DFT results

Compound & Symmetry & Case & Method & Highest principal lattice thermal conductivity at 200 K from the Peierls–Boltzmann equation with the HSE06 hybrid functional [W/(m·K)] & HSE06-BTE average κ$_{lat}$ at 200 K with no isotope scattering [W/(m·K)] & 4-phonon scattering normalised by total scattering for heat-transporting modes at 200 K (phonon Boltzmann equation, HSE06 hybrid DFT) [%] & κ-weighted median phonon MFP (HSE06, BTE, 200 K) [nm] & a-axis lattice thermal conductivity at 200 K (BTE, HSE06) [W/(m·K)] & BTE-calculated LTC along the b axis at 200 K using HSE06 [W/(m·K)] \\
\hline
tetragonal Mg$_{2}$ZnV$_{2}$O$_{8}$ & I$\bar{4}$ & temperature: 200 & HSE06 & 1.59 & 1.37 & 14.3 & 5.8 & 1.59 & 1.59 \\